{"compound": "InGaZnO4 (amorphous, low density, 5.53 g/cm³)", "system": "O atom (bonded to 2 Ga and 1 Zn; 2.76 Å from the defect) at interstitial H (charge -1; as a hydroxyl; nearest metals Ga at 2.3 Å, Ga at 2.4 Å, Ga at 3.0 Å, Ga at 3.0 Å and Ga at 3.1 Å)", "method": "DFT (r2SCAN)", "remark": "such values missed their lab check; a learned potential made the glass; metals trap two of the electrons, and in HSE06 such forms are almost never as stable as charge +1; includes a lasting rearrangement of the glass", "electric quadrupole coupling constant C_Q of the O-17 nucleus [MHz]": 5.46, "asymmetry parameter η of the electric field gradient tensor": 0.65}